Calculations on Pb substituting for Nb (5-fold site) in gamma-Nb4N3 (space group I4/mmm) (12.5% Pb) with PBEsol yield a density of states within about 0.4 eV of the Fermi level of 0.449 states/eV per atom.